Calculated properties

| formula | space group | case | functional | electron effective mass m* [mₑ] |
|---|---|---|---|---|
| LiBeP | P4/nmm | uniaxial strain ε = +1.5% along [001] | LDA | 0.29 |
| AlNbO4 | F-43m | - | r2SCAN | 2.38 |